Computed values

rhombohedral ZrTiSnS6 (space group R3), (0001)-plane biaxial strain: +1% / HSE06+D3 / calculated direct gap Eg,dir 1.773 eV / elastic strain energy 1.824 meV/atom / mean in-plane normal stress in the tension-positive convention 1.507 GPa
cubic RuCuP (space group F-43m), same cell size and shape as RuPtP / PBEsol / B0 147 GPa
IrCoNi2Al4 (space group Amm2) / PBEsol / average DOS within approximately ±0.2 eV of the Fermi level 0.463 states/eV per atom / spin polarization ratio near the Fermi energy -5.94 % / largest atomic spin magnetic moment 0.291 μ_B
tetragonal Pt3CuNiAl3 (space group I4mm), (100)-plane biaxial strain: +2% / r2SCAN / average DOS within approximately ±0.4 eV of the Fermi level 0.433 states/eV per atom / elastic strain energy 8.798 meV/atom / mean in-plane normal stress in the tension-positive convention 5.045 GPa
TiIrGe (space group Pnma) / HSE06 / volume 15 Å³/atom
tetragonal Pt4NiCu3 (space group P4/mmm), uniaxial strain ∥ [100]: -1.5% / HSE06 / average DOS within approximately ±0.2 eV of the Fermi level 0.330 states/eV per atom / spin polarization ratio near the Fermi energy -4.99 % / largest atomic spin magnetic moment 1.323 μ_B
Ruddlesden–Popper Sr4Cr3O10, (001)-plane biaxial strain: -1.6% / r2SCAN (remark: not the ground state) / average DOS within approximately ±0.4 eV of the Fermi level 0.435 states/eV per atom / spin polarization ratio near the Fermi energy 99.82 % / largest atomic spin magnetic moment 2.023 μ_B / elastic strain energy -0.514 meV/atom / mean in-plane normal stress in the tension-positive convention -1.524 GPa
TaTiMn (space group Imma) / SevenNet-l3i5 (machine-learned potential) (remark: without LO-TO splitting) / ω_max(Γ) 339 1/cm